Simulation summary

| compound | symmetry | theory | field gradient Vzz (Rb) [×10²¹ V/m²] | field gradient's asymmetry (Rb) | quadrupole coupling size (Rb) [MHz] | highest NQR line (Rb) [MHz] | field gradient Vzz (Cd) [×10²¹ V/m²] | field gradient's asymmetry (Cd) |
|---|---|---|---|---|---|---|---|---|
| Rb2CdSnSe4 | I-42m | r2SCAN+rVV10 | 5.05 | 0.34 | 16.3 | 8.30 | -5.25 | 0.00 |